compound	space group	system	expt.	functional	remark	result
TaNbCN	P3m1	S_N defect, substituted fraction x = 1/9	-	GGA-PBE	-	density of electronic states g(E) within roughly 0.4 eV on either side of the Fermi level 0.464 states/eV per atom
FeMnSSe	R3m	(11-20) surface, 3.5 Å film	-	GGA-PBEsol	-	magnetization M 1.25 Bohr magnetons per atom
half-Heusler MgCuBi(110) surface	F-43m	d_slab = 11.2 Å	-	PBE+D3(BJ)	-	density of electronic states g(E) within roughly 0.2 eV on either side of the Fermi level 0.211 states/eV per atom
Ga2AlAs3(11-20) surface	P3m1	d_slab = 8.1 Å	-	HSE06@PBE	-	valence band maximum below the vacuum level 5.49 eV
BiBr3	C2/m	-	-	PBE+D3(BJ)	-	average distance between Bi and its 6 nearest neighbours 2.887 angstrom
Li2FeCl4	Cmmm	neutral Li vacancy, 28-atom cell	-	GGA-PBE	doubtful	density of electronic states g(E) within roughly 0.4 eV on either side of the Fermi level 0.330 states/eV per atom; spin polarisation of the electronic states near the Fermi level -99.93 %
3R-AgAlO2(11-20) surface	-	d_slab = 7.2 Å	-	GGA-PBEsol	-	electron affinity 3.69 eV
zinc-blende ZnS	-	-	band gap = 3.8 eV (sphalerite, p-type)	PBE0@PBE	-	theoretical min. direct gap 4.069 eV
MgZn2O3(11-20) surface	P3m1	d_slab = 4.8 Å	-	PBE+D3(BJ)	-	valence band maximum below the vacuum level 5.71 eV
CuAuIn2	Cmmm	-	-	r²SCAN	doubtful: it includes the strain energy of another functional's geometry	E_f -0.09 eV/atom
AlB2P3(11-20) surface	P3m1	d_slab = 3.4 Å	-	HSEsol	-	electron affinity 3.91 eV
MoReS2Te2	Imm2	In substituting for Re, 1 in 4	-	GGA-PBEsol	-	density of electronic states g(E) within roughly 0.4 eV on either side of the Fermi level 0.388 states/eV per atom
ZrTiO4(100) surface	P21	d_slab = 9.7 Å	-	LDA	-	surface formation energy 1.57 J m⁻²
Mg3Cu3As4	P-43m	Mg_i^0 defect, 40-atom supercell	-	LDA	-	density of electronic states g(E) within roughly 0.4 eV on either side of the Fermi level 0.415 states/eV per atom
HfNbC2(11-20) surface	R-3m	d_slab = 6.4 Å	-	GGA-PBEsol	-	workfunction 3.77 eV
CdSb-type ZnAs(010) surface	-	d_slab = 7.3 Å	-	vdW-DF2	-	electron affinity 3.98 eV